| crystal | space group | method | result |
|---|---|---|---|
| O2Ru | #60 | DFT (r2SCAN) | n(Ru 4d) per atom summed over filled states 6.0; occupied Ru 4d band centre relative to EF -3.55 eV; n(O 2p) per atom summed over filled states 4.8; occupied O 2p band centre relative to EF -5.16 eV |
| Pt5HgP | P4/mmm | DFT (r2SCAN) | n(Pt 5d) per atom summed over filled states 9.0; occupied Pt 5d band centre relative to EF -3.11 eV; n(Hg 5d) per atom summed over filled states 9.9; occupied Hg 5d band centre relative to EF -7.30 eV; n(P 3p) per atom summed over filled states 3.4; occupied P 3p band centre relative to EF -6.24 eV |